DFT results

Au1 In1 (space group Pnma, No. 62)
functional: r2SCAN
mean Bader basin volume (Au): 23.6 Å³
mean Bader basin volume (In): 18.9 Å³

Fe2 Mn1 Ti1 (space group P4/mmm, No. 123)
functional: r2SCAN
mean Bader basin volume (Ti): 10.1 Å³
mean Bader basin volume (Mn): 13.0 Å³
mean Bader basin volume (Fe): 14.8 Å³

Ag1 Al2 Sr1 (space group Cmcm, No. 63)
functional: r2SCAN
mean Bader basin volume (Sr): 21.0 Å³
mean Bader basin volume (Ag): 31.7 Å³
mean Bader basin volume (Al): 21.0 Å³

Co5 Cr2 Ni4 (space group C2/m, No. 12)
functional: r2SCAN
mean Bader basin volume (Cr): 10.1 Å³
mean Bader basin volume (Co): 11.3 Å³
mean Bader basin volume (Ni): 11.4 Å³

F6 Ni1 Zn2 (space group C2/m, No. 12)
functional: r2SCAN+U
mean Bader basin volume (Zn): 8.9 Å³
mean Bader basin volume (Ni): 10.1 Å³
mean Bader basin volume (F): 13.4 Å³

rocksalt europium telluride
functional: r2SCAN+rVV10
mean Bader basin volume (Eu): 21.9 Å³
mean Bader basin volume (Te): 47.0 Å³

As1 F5 H6 N2 (space group Ama2, No. 40)
functional: r2SCAN+rVV10
mean Bader basin volume (As): 14.6 Å³
mean Bader basin volume (N): 12.1 Å³
mean Bader basin volume (H): 1.8 Å³
mean Bader basin volume (F): 15.0 Å³

Mg1 Xe2 (space group P4/nmm, No. 129)
functional: r2SCAN+rVV10
mean Bader basin volume (Mg): 40.6 Å³
mean Bader basin volume (Xe): 52.8 Å³

Hf2 Rh3 Zn1 (space group P-3m1, No. 164)
functional: r2SCAN
mean Bader basin volume (Hf): 12.5 Å³
mean Bader basin volume (Rh): 19.3 Å³
mean Bader basin volume (Zn): 12.4 Å³

F11 Gd1 Zr2 (space group Ibam, No. 72)
functional: r2SCAN
mean Bader basin volume (Gd): 13.9 Å³
mean Bader basin volume (Zr): 9.7 Å³
mean Bader basin volume (F): 14.7 Å³

Au6 Hf2 Mg1 (space group C2/m, No. 12)
functional: r2SCAN
mean Bader basin volume (Mg): 5.6 Å³
mean Bader basin volume (Hf): 13.0 Å³
mean Bader basin volume (Au): 22.0 Å³

B3 Mo1 Zr1 (space group Cmcm, No. 63)
functional: r2SCAN
mean Bader basin volume (Zr): 11.1 Å³
mean Bader basin volume (Mo): 13.4 Å³
mean Bader basin volume (B): 8.9 Å³